Simulation summary

| Crystal | Symmetry | Case | Theory | Remark | Result |
|---|---|---|---|---|---|
| BN | F-43m | Mn on B's site, charge +1, spin 1/2, about D2d symmetry, nucleus: B with 4 N at 1.56 to 1.57 Å, 3.62 Å from the atom with the most spin, mean of 4 alike | HSE06 | in a test radical the isotropic part was over 25% off the all-electron value | isotropic ¹¹B hyperfine coupling a 0.14 MHz; axial ¹¹B hyperfine coupling b (A∥ = a + 2b) 0.58 MHz |
| aluminium nitride | - | defect pair of B on the Al site and Mg on the Al site, charge 0, spin 1/2, about Cs symmetry, nucleus: B with 3 N at 1.47 to 1.54 Å, part of the defect, 2.77 Å from the atom with the most spin | DD-PBE0 on HSE06 geometries | - | isotropic ¹¹B hyperfine coupling a -0.25 MHz; axial ¹¹B hyperfine coupling b (A∥ = a + 2b) 0.66 MHz; quadrupole coupling eQVzz/h of ¹¹B 3.59 MHz; net spin on the atom (in its Voronoi cell) 0.000 electrons |